DFT results

[DFT-PBE] In3Co9Li2C4 (P6/mmm, no. 191): largest spin moment on one atom = 0.170 μB